DFT results

Co<sub>3</sub>Fe<sub>4</sub> (I4/mmm, No. 139) by PBEsol → volume per atom 11 Å³ per atom
Cd<sub>2</sub>MgS<sub>3</sub> (Immm, No. 71) by HSE06 → volume per atom 19 Å³ per atom